First-principles data

- Zr4CN3 (P4/mmm), B_C center, 1 of 4 replaced: LDA (remark: doubtful: it includes the strain energy of another functional's geometry) energy of substitution 0.92 eV
- In2GaAs3 (R3), Sn_In center (site 2 of 2), 1 of 8 replaced: r2SCAN energy of substitution 1.21 eV